Simulation summary

Compound, System, Functional, Relaxation of the top interlayer spacing (negative if it contracts) [%]
"Si/Ti-terminated FeB-type TiSi(001) with a flat, clean surface", "cut with its top layer 1.13 Å above the next (Si/Ti) layer, primitive surface cell", r2SCAN, -10.8